Task: estimate the DFT (LDA) result for In3Sb (#25) (-3.6% biaxial strain in the (100) plane, other dimensions held) (remark: doubtful).
Answer: DOS near EF (about ±0.2 eV) 0.480 states/eV per atom, average band velocity magnitude at EF 8.446 10⁵ m/s and strain energy per atom 27.49 meV/atom

Task: estimate the DFT-PBE result for TiMoC (#156).
Answer: DOS near EF (about ±0.2 eV) 0.629 states/eV per atom and average band velocity magnitude at EF 2.058 10⁵ m/s